{"compound": "am-SiO2 with a surface OH concentration of 4.1 per nm²", "system": "intact adsorbed SiH(NMe2)3, coverage 0.69 per nm²", "method": "r2SCAN on r2SCAN+rVV10 geometries", "remark": "one small patch, and a learned potential made the glass; the surface is metastable, as it has a lower form", "shift of the vacuum level by the adsorbate (relative to the adsorbate-free surface) [eV]": -0.63}